Simulation summary

According to DFT-PBEsol, PbSnSeTe (P4/mmm, #123) (-1% biaxial strain in the (001) plane) has an εzz (z normal to the (001) plane) of 0.101 %.

According to DFT-PBE, In5N2Sb3 (I-4m2) (-0.8% biaxial strain in the (001) plane) has an εzz (z normal to the (001) plane) of 1.206 %.

According to DFT-PBE, Sc5N4P (I4/m, #87) (+0.75% biaxial strain in the (001) plane) has an εzz (z normal to the (001) plane) of -0.382 %.

According to DFT-PBEsol, tetragonal Mo2N (-2.4% biaxial strain in the (001) plane) has an εzz (z normal to the (001) plane) of 2.403 %.

According to DFT-PBEsol, ScGa2AlN4 (P-42m) (-0.5% biaxial strain in the (001) plane) has an εzz (z normal to the (001) plane) of 0.625 %.

At the DFT (r2SCAN) level, ScGaAl2P4 (P4/mmm, #123) (+3% biaxial strain in the (001) plane) shows an εzz (z normal to the (001) plane) of -1.823 %.

At the DFT-PBE level, FeNiB2 (I-4m2, #119) (-3.6% biaxial strain in the (001) plane) shows an εzz (z normal to the (001) plane) of 3.697 %.

At the DFT-PBE level, NiCu (I41/amd, #141) (+2.25% biaxial strain in the (001) plane) (remark: doubtful) shows an εzz (z normal to the (001) plane) of -3.057 %.

At the DFT (r2SCAN) level, CdIn2Se4 (P-42m) (-0.5% biaxial strain in the (001) plane) shows an εzz (z normal to the (001) plane) of 0.558 %.

At the DFT-PBEsol level, Cs2CrCl4 (I4/mmm) (+2% biaxial strain in the (001) plane) shows an εzz (z normal to the (001) plane) of -1.081 %.

According to DFT (r2SCAN), ThNi2Ge2 (I4/mmm, #139) (+1.5% biaxial strain in the (001) plane) has an εzz (z normal to the (001) plane) of -1.406 %.

According to DFT-PBEsol, Mn6InGaN2 (P4/mmm, #123) (-3% biaxial strain in the (001) plane) has an εzz (z normal to the (001) plane) of 2.577 %.

At the DFT-PBE level, Co2Au2In3Al3 (Pm) (+2.4% biaxial strain in the (001) plane) shows an εzz (z normal to the (001) plane) of -2.628 %.

According to DFT (r2SCAN), Pb2CdSeTe2 (I4mm, #107) (+3% biaxial strain in the (001) plane) has an εzz (z normal to the (001) plane) of -1.040 %.

According to DFT-PBEsol, WGeSi (I4mm, #107) (-1% biaxial strain in the (001) plane) has an εzz (z normal to the (001) plane) of 0.454 %.

At the DFT (r2SCAN) level, defect chalcopyrite ZnGa2S4 (-2% biaxial strain in the (001) plane) shows an εzz (z normal to the (001) plane) of 1.908 %.